First-principles data

Crystal & System & Functional & Remark & net number of Ru atoms deposited per unit area per cycle at 100 °C [atoms/nm²] & net number of Ru atoms deposited per unit area per cycle at 200 °C [atoms/nm²] & net number of Ru atoms deposited per unit area per cycle at 300 °C [atoms/nm²] \\
\hline
thermal ALD of Ru on Ru(0001) from Ru(CH2CHCH2)2(cod), then O2 & doses: 10 Pa for 2 s then 100 Pa for 10 s, with 5 s purges, cod: 1,5-cyclooctadiene & a mean-field microkinetic model on optB88-vdW//rev-vdW-DF2 (worse than guessing on published processes) & this model missed its lab check; the model has no sink for the precursor's carbon, so any that stays limits growth; no growth of Ru, with solid RuO2 favoured; that may be false, as this functional puts deposition too far uphill & 0.00 & 0.00 & 0.00 \\